When SnThSe (P4/nmm) is calculated with r²SCAN, the ρ(300 K) is 11.6 micro-ohm cm. We ran GGA-PBEsol on NiLi₂N (P3̄m1) and found that its resistivity of a square wire of width 8 nm at room temperature is 3.6 micro-ohm cm.